First-principles data

GGA-PBEsol gives ordered InGaBiAs₀.₅Sb₀.₅ (C2) a cell volume per atom of 31.3 Å^3/atom.
r2SCAN+rVV10 gives NbPt2Se4Te2 (Cm) (+0.5% uniaxial strain along [010]) a cell volume per atom of 23.8 Å^3/atom.